According to r2SCAN, ordered Ba0.5Sr1.5LaO3 in #5 has an average distance between Ba and its 6 nearest neighbours of 2.732 Å and an average distance between Sr and its 6 nearest neighbours of 2.608 Å.